{"formula": "MgCdSn2O6", "sg": "Pm, no. 6", "xc": "hybrid DFT (HSE06)", "E_mix (ref. CdSnO3 and MgSnO3, both P21/m) [meV/atom]": 18.71}
{"formula": "SrRhAl6", "sg": "P4/mmm, no. 123", "xc": "MS-PBEl", "E_f [eV/atom]": -0.4}